Simulation summary

formula; symmetry; functional; result
LaFeP; P4/nmm; r2SCAN+rVV10; "field gradient Vzz (P) 0.63 ×10²¹ V/m²; field gradient's asymmetry (P) 0.00"
UTiBr6; C2/m; r2SCAN+U+rVV10; "field gradient Vzz (Ti) -6.15 ×10²¹ V/m²; field gradient's asymmetry (Ti) 0.11; quadrupole coupling size (Ti) 36.7 MHz; highest NQR line (Ti) 7.86 MHz"
YbSnI4; P2/m; r2SCAN+rVV10; "field gradient Vzz (Sn) 1.06 ×10²¹ V/m²; field gradient's asymmetry (Sn) 0.57"
La3In3Al; C2/m; DFT-r2SCAN; "field gradient Vzz (Al) 0.82 ×10²¹ V/m²; field gradient's asymmetry (Al) 0.56; quadrupole coupling size (Al) 2.90 MHz; highest NQR line (Al) 0.826 MHz"
Hf4AuPN2; P-6m2; DFT-r2SCAN; "field gradient Vzz (P) 0.74 ×10²¹ V/m²; field gradient's asymmetry (P) 0.00; field gradient Vzz (N) -0.44 ×10²¹ V/m²; field gradient's asymmetry (N) 0.00; quadrupole coupling size (N) 0.217 MHz; highest NQR line (N) 0.163 MHz"
V4Mn2Fe3; P-3m1; DFT-r2SCAN; "field gradient Vzz (Mn) -1.15 ×10²¹ V/m²; field gradient's asymmetry (Mn) 0.00; quadrupole coupling size (Mn) 9.20 MHz; highest NQR line (Mn) 2.76 MHz"
RuHCl5; C2/c; r2SCAN+rVV10; "field gradient Vzz (Ru) 4.99 ×10²¹ V/m²; field gradient's asymmetry (Ru) 0.52; quadrupole coupling size (Ru) 55.5 MHz; highest NQR line (Ru) 15.9 MHz; field gradient Vzz (H) 0.58 ×10²¹ V/m²; field gradient's asymmetry (H) 0.19"
Gd2RhGa4Ge2; I4/mmm; DFT-r2SCAN; "field gradient Vzz (Gd) -0.53 ×10²¹ V/m²; field gradient's asymmetry (Gd) 0.67; quadrupole coupling size (Gd) 16.1 MHz; highest NQR line (Gd) 8.66 MHz; field gradient Vzz (Rh) 1.21 ×10²¹ V/m²; field gradient's asymmetry (Rh) 0.47"
YMg2Zn; Cmcm; DFT-r2SCAN; "field gradient Vzz (Y) 4.61 ×10²¹ V/m²; field gradient's asymmetry (Y) 0.38; field gradient Vzz (Mg) -0.65 ×10²¹ V/m²; field gradient's asymmetry (Mg) 0.07; quadrupole coupling size (Mg) 3.15 MHz; highest NQR line (Mg) 0.944 MHz"
SrMg2Zn2Ge2; R-3m; DFT-r2SCAN; "field gradient Vzz (Ge) -4.06 ×10²¹ V/m²; field gradient's asymmetry (Ge) 0.00; quadrupole coupling size (Ge) 19.3 MHz; highest NQR line (Ge) 3.21 MHz"
Sc4CuAl3; P4/mmm; DFT-r2SCAN; "field gradient Vzz (Cu) 0.42 ×10²¹ V/m²; field gradient's asymmetry (Cu) 0.00; quadrupole coupling size (Cu) 2.23 MHz; highest NQR line (Cu) 1.11 MHz"
CaMg2BiN; P4/mmm; DFT-r2SCAN; "field gradient Vzz (N) -4.19 ×10²¹ V/m²; field gradient's asymmetry (N) 0.00; quadrupole coupling size (N) 2.07 MHz; highest NQR line (N) 1.55 MHz"